[DFT-r2SCAN] Si3Ge (P-4m2) with Sn on 0.521% of the Si sites (1.9×10²⁰ cm⁻³), ordered alloy, periodic array of neutral dopants, site beside 2 Si and 2 Ge, at the undoped r2SCAN lattice, site symmetry mm2, no spin-orbit coupling (remark: not checked against measurements; another form is close in energy, and other methods may prefer it): ΔE_VBM (doped minus undoped, host cores aligned) = 0.008 eV, fraction of spectral weight preserved at the valence band edge = 99 %, tin character of the valence band edge = 1.0 %, CBM shift upon doping, with host-core alignment = 0.000 eV, conduction-band-edge spectral weight after doping = 100 %, fraction of the conduction band edge state on tin = 0.4 %
[HSE06 on r2SCAN geometries] magnesium-doped GaAlAs₂ (P-4m2) containing 6.8×10²⁰ cm⁻³ of substitutional Mg_Al (6.25% of that sublattice), ordered alloy, periodic dopants in charge state q = 0, undoped lattice parameters from r2SCAN, w/o SOC (remark: not checked against measurements): ΔE_VBM (doped minus undoped, host cores aligned) = 0.093 eV, fraction of spectral weight preserved at the valence band edge = 97 %, magnesium character of the valence band edge = 0.5 %, CBM shift upon doping, with host-core alignment = 0.037 eV, conduction-band-edge spectral weight after doping = 97 %, fraction of the conduction band edge state on magnesium = 0.1 %